formula & case & functional & remark & result \\
\hline
interstitial H at an asymmetric Σ75 (3 -4 0)/(2 -11 10) GB in fcc Cu, 52.2° & stability rank 78 (of 151 sites, from the most stable down) by ML interatomic potential, 1.04 solute atoms per nm² of area & r2SCAN + Landauer transport & this method missed its lab check on pure metals' clean boundaries & increase in resistance-area product over the clean boundary 0.027 fΩ m²; ASR (area-specific resistance) 0.223 fΩ m²; average reflection probability R 20.6 %; specific Landauer conductance (per unit area) 0.9269 ×10¹⁵ S/m² \\
interstitial H inside the layer in free-standing monolayer 2H-MoS2 & - & r2SCAN+rVV10 & - & most stable charge state for EF at midgap 1 e \\
a Si vacancy near the interface of SiO2 on the polar faces of 4H-SiC & 3.2 Å into the 4H-SiC from interface 1, the Si face, (0001), of 4H-SiC against SiO2, at a site bonded to 4 C & HSE06 & one site in one model; the defect moves or rebonds away from this site & total spin magnetization in charge state +2 0.00 μB; shortest C-C distance across the vacancy in charge state +2 1.51 Å \\
monoclinic hafnium oxide & substitutional N impurity at the O site, O site surrounded by 3 Hf atoms averaging 2.08 Å away, m_tot(q = +5) = 0 μB, m_tot(q = +4) = 1 μB & HISS & it has rearranged away from the named sites; an unsure charge correction; such values missed their lab check & Eem^vert (e⁻ capture, initial q = +5) 4.13 eV \\